Simulation summary

* Na2UO4 (Pbam), (100) surface, 5.7 Å film: PBEsol+U+D3(BJ) ionization energy 5.67 eV
* ZrSnO4(100) surface (I-4m2), 9.9 Å thick: r²SCAN ionization energy 6.75 eV
* CdZn4Se2Te3(010) surface (Cm), 6.3 Å thick: HISS ionization energy 6.21 eV
* GaSe, nanosheet: HSE ionization energy 6.21 eV